First-principles data

| Crystal | Space group | System | Functional | Remark | Lowest eigenvalue of the saddle-point elastic dipole tensor relative to the orientation-averaged ground state (positive for lattice expansion) [eV] | Middle eigenvalue of ΔP = P_saddle − ⟨P_ground state⟩, with ⟨ ⟩ the average over orientations (positive for lattice expansion) [eV] | Largest principal value of the saddle-point elastic dipole tensor relative to the orientationally averaged ground-state dipole tensor (positive for lattice expansion) [eV] |
|---|---|---|---|---|---|---|---|
| InGaZnO4 | P2/m | diffusion of interstitial S, with its cations ordered, path: the lowest for long-range travel along one line, charge 0 | r²SCAN | a rival form or path lies close; not checked against measurements | -10.2 | 2.1 | 10.0 |